At the r2SCAN on HSE06 geometries level, Zr on Hf's site next to Zr on Hf's site in HfO2 in Pca21 (charge -1, spin 1/2, about C1 symmetry, nucleus: Hf with 7 O at 2.04 to 2.27 Å, 3.52 Å from the atom with the most spin) (remark: the electron may be partly the host's own) shows a ∫(ρ↑ − ρ↓) dV over the atom's Voronoi cell of 0.002 electrons.

According to r2SCAN on HSE06 geometries, Sc on Si's site next to vanadium (V, which isn't a vacancy) on Si's site in 4H-SiC in P63mc (4H polytype, charge +1, spin 1/2, on the quasi-cubic site of Si and the quasi-cubic site of Si, about C1 symmetry, nucleus: Sc with 5 C at 2.08 to 2.94 Å, part of the defect, 2.17 Å from the atom with the most spin) has a ∫(ρ↑ − ρ↓) dV over the atom's Voronoi cell of 0.101 electrons.